Task: estimate the DFT-r2SCAN result for Cd1 Ge1 In2 N4 (I-42m).
Answer: mass density 6.83 g/cm3, decomposition energy ΔE<sub>d</sub> (compound minus competing phases) 13 meV atom⁻¹ and cohesive energy (E<sub>coh</sub>) 3.70 eV/atom

Task: estimate the HSE06 with spin–orbit coupling result for Zn<sub>0.4375</sub>Mg<sub>0.5625</sub>S<sub>0.5625</sub>Te<sub>0.4375</sub>/InP, pseudomorphic on InP(110) (remark: this method failed a lab check: barrier for electrons).
Answer: conduction-band edge of InP above that of Zn<sub>0.4375</sub>Mg<sub>0.5625</sub>S<sub>0.5625</sub>Te<sub>0.4375</sub> -0.750 eV

Task: estimate the DFT-r2SCAN result for TiN on CdZnTe2(110).
Answer: specific interfacial energy 1.85 J/m2

Task: estimate the HSE06 with spin–orbit coupling result for Zn<sub>x</sub>Cd<sub>1−x</sub>Se (x = 0.875)/Zn<sub>0.75</sub>Mg<sub>0.25</sub>S<sub>0.375</sub>Se<sub>0.625</sub>, pseudomorphic on Zn<sub>0.875</sub>Cd<sub>0.125</sub>Se(001).
Answer: conduction-band edge of Zn<sub>0.75</sub>Mg<sub>0.25</sub>S<sub>0.375</sub>Se<sub>0.625</sub> above that of Zn<sub>0.875</sub>Cd<sub>0.125</sub>Se 0.233 eV, valence-band edge of Zn<sub>0.875</sub>Cd<sub>0.125</sub>Se above that of Zn<sub>0.75</sub>Mg<sub>0.25</sub>S<sub>0.375</sub>Se<sub>0.625</sub> 0.342 eV, theoretical energy gap of Zn<sub>0.875</sub>Cd<sub>0.125</sub>Se 2.14 eV and theoretical energy gap of Zn<sub>0.75</sub>Mg<sub>0.25</sub>S<sub>0.375</sub>Se<sub>0.625</sub> 2.72 eV

Q: What does DFT-r2SCAN give for Ag2 Ga1 In1 Se4 (I-4)?
A: The formation energy is -0.5 eV/atom.

Q: What does HSE06 with spin–orbit coupling give for Si<sub>1−x</sub>Ge<sub>x</sub> (x = 0.125)/Si<sub>1−x</sub>Sn<sub>x</sub> (x = 0.09375), pseudomorphic on Si<sub>0.75</sub>Ge<sub>0.25</sub>(001)?
A: The conduction-band edge of Si<sub>0.90625</sub>Sn<sub>0.09375</sub> above that of Si<sub>0.875</sub>Ge<sub>0.125</sub> is 0.0296 eV, the valence-band edge of Si<sub>0.875</sub>Ge<sub>0.125</sub> above that of Si<sub>0.90625</sub>Sn<sub>0.09375</sub> is -0.209 eV, the theoretical energy gap of Si<sub>0.875</sub>Ge<sub>0.125</sub> is 0.997 eV and the theoretical energy gap of Si<sub>0.90625</sub>Sn<sub>0.09375</sub> is 0.818 eV.

Task: estimate the r2SCAN+rVV10 with HSE06 band edges result for the cubic NbN(100)/monoclinic ScNbO<sub>4</sub>(010) interface (remark: this method failed a lab check: a barrier's change between two metals on one substrate).
Answer: Schottky barrier Φ<sub>n</sub> 0.447 eV and Schottky barrier Φ<sub>p</sub> 4.69 eV

Task: estimate the r2SCAN+rVV10 result for rhombohedral GaGeTe(0001) on cubic Ge(111).
Answer: interfacial work of separation 0.713 J/m2, shortest nearest-neighbour distance across the interface 3.43 Å and interface dipole potential -0.405 eV